{"formula": "TiHfSi2O8", "sg": "P1, no. 1", "xc": "PET-OMat-S (machine-learned potential)", "remark": "doubtful", "alloy formation enthalpy from the C2 parent compounds TiSiO4 and HfSiO4 [meV per atom]": -2.542}